First-principles data

## amorphous In-Ga oxide (In:Ga = 1:2), O atom (bonded to 3 Ga at 1.85 to 1.94 Å), defect-free, quenched sample 3
r²SCAN results
remark: such values missed their lab check; a learned potential made the glass
¹⁷O quadrupole coupling C_Q (eQV_zz/h): 6.59 MHz
EFG asymmetry parameter η: 0.36

## aqueous oxidation of the Ge-Ge bond of Ge(OGeH3)2(GeH3)-GeH3 (a cluster model of germanium under its native oxide) by peracetic acid, 3 extra explicit H2O, [etchant] = 1 M, multistep oxidation pathway
ωB97M-V/SMD//B3LYP-D4 results
remark: this method missed its lab check; the change with temperature is unreliable; probably too high, as this functional overestimates saddles with a long O-O bond; ωB97M-V's barriers for Ge and SiGe are far above those from measured etch rates
activation free energy at 80 °C (largest rise from the reactants or any earlier minimum): 108.0 kJ mol⁻¹
log₁₀(k_TST/s⁻¹) per bond (80 °C, [etchant] = 1 M): -3.1

## SiO2(101) (α-cristobalite, 4.9 single silanols/nm²), band of the C-C stretch of CH bonded to two C and Hf (the lower in wavenumber of 2 such; one mode per cell) at the reacting site after the step O-Hf(C5H5)(NMe2)2* → O-HfH(C5H5)(NMe2)* + MeN=CH2 (earlier: HfCp(NMe2)3 binds at O-H and loses NMe2 as HNMe2), 1.6 nm² surface cell
GGA-PBEsol results
remark: such values missed their lab check in r2SCAN+rVV10; the product may have lower forms
harmonic vibrational wavenumber ν̃: 1135 1/cm

## interstitial C near the nitrided SiO2/4H-SiC(11-20) interface, interface 2, site 7.3 Å inside 4H-SiC, bonding (1C, 2Si) at +2 and (1C, 3Si) at -2
HSE results
remark: one site in one model; this method missed its lab check
vertical (-1 → -2) level relative to the valence band maximum of 4H-SiC: 3.27 eV
energy gained by relaxing the defect in charge state -2 from the geometry of charge state -1: 0.42 eV
vertical (-2 → -1) level relative to the valence band maximum of 4H-SiC: 2.39 eV
energy gained by relaxing the defect in charge state -1 from the geometry of charge state -2: 0.47 eV
offset ΔQ of the potential energy minima in the configuration coordinate diagram, -1/-2: 1.1 amu^½ Å

## adsorbate-free Al(111), reaction Me* → CH2* + H* (ligand's decomposition on a metal; following CH4 → Me* + H), 1.10 nm² supercell
r2SCAN+rVV10 results
activation energy Ea: 1.87 eV
reverse barrier: 0.99 eV

## amorphous ternary oxide containing indium and zinc in a mole ratio of 1 to 5, Zn atom (bonded to 4 O; 3.86 Å from the defect) at an O vacancy holding one H (charge -1; as H on metal; the missing O was bonded to 4 Zn; nearest metals Zn at 1.9 Å, Zn at 1.9 Å, Zn at 2.0 Å, Zn at 2.5 Å and In at 3.0 Å)
r²SCAN results
remark: such values missed their lab check; a learned potential made the glass; it may ionize in a larger cell; metals trap two of the electrons, and in HSE06 such forms are almost never as stable as charge +1
C_Q(⁶⁷Zn): 34.4 MHz
EFG asymmetry parameter η: 0.55

## a Si dangling bond (backed by two Si and one Ge) with N in place of the Si near the interface of HfO2/SiO2 on Si0.5Ge0.5(001) strained to Si, 0.6 Å into the Si0.5Ge0.5 from interface 1, the upper (001) face of Si0.5Ge0.5 against SiO2
r²SCAN results
remark: one site in one model; the same calculation in HSE06 missed its lab check
0/-1 trap level above the Si0.5Ge0.5 valence band edge: 0.39 eV

## HZO (Pc), Mg–C defect pair (Mg(Hf)–C(O)), polar orthorhombic phase, Hf and Zr in alternate (001) planes, charge -1, spin 1/2, on the O site with 2 Hf and 1 Zr at a mean 2.11 Å, about C1 symmetry, nucleus: O with 2 Hf at 2.06 to 2.38 Å and 2 Zr at 2.14 to 2.18 Å, 2.51 Å from the atom with the most spin
HSE results
¹⁷O principal hyperfine coupling constant (smallest in magnitude): -22.5 MHz
¹⁷O principal hyperfine coupling constant (middle by magnitude): -22.8 MHz
oxygen-17 hyperfine interaction tensor eigenvalue farthest from zero: -39.6 MHz
core contribution to the ¹⁷O Fermi contact term: 3.97 MHz

## Si–O bond-breaking reaction of the SiO2 model cluster Si(OH)F2-OSiH3 with HF and H3PO4 in water, 1 M pre-complexed etchant, +3 explicit H2O, associative route
ωB97M-V/C-PCM//B3LYP-D4 results
remark: this method missed its lab check
Gibbs free energy of the second transition state (H transfer) relative to the separated reactants at 25 °C: 56.8 kJ mol⁻¹
Gibbs energy ΔG of the 2nd intermediate (addition complex) relative to the infinitely separated reactants at 25 °C: 44.3 kJ mol⁻¹

## P substituting for Si, plus added H, near the interface of the HfO2/SiO2 stack on Si0.75Ge0.25(001) strained to Si, depth 7.3 Å in Si0.75Ge0.25 from interface 1, upper Si0.75Ge0.25(001)/SiO2 interface
HSE results
remark: one site in one model; shallow levels aren't counted; the passivant doesn't stay bonded at the defect; its depth differs with its charge
thermodynamically stable charge state for EF at the Si0.75Ge0.25 valence band maximum: 2 e
q(EF = E_CBM), Si0.75Ge0.25: 0.00 e

## hexagonal cobalt (P6_3/mmc), decohesion at a (0001) layer of chromium atoms substituting for cobalt, 1 Cr per 4 primitive in-plane unit cells (planar density 4.78 × 10¹⁴ cm⁻²), electrically neutral cell, fracture plane between layers initially 1.98 Å apart
r2SCAN on rescaled PBEsol geometries results
remark: the same calculation in PBEsol missed its lab check
segregation energy per Cr atom from the bulk to the relaxed fracture surface (negative for an embrittler): -0.12 eV
relative shift of the relaxed separation work from the pure-crystal value: -2.0 %

## gaseous SiF3(O2CH), name: trifluoro(formato)silane
G0W0@ωB97X-D3(BJ)//ωB97X-D3(BJ) results
IE of occupied level 7, numbered from the top with degenerate levels merged: 17.3 eV
IE of occupied level 8, numbered from the top with degenerate levels merged: 17.9 eV
IE of occupied level 9, numbered from the top with degenerate levels merged: 18.8 eV
IE of occupied level 10, numbered from the top with degenerate levels merged: 19.3 eV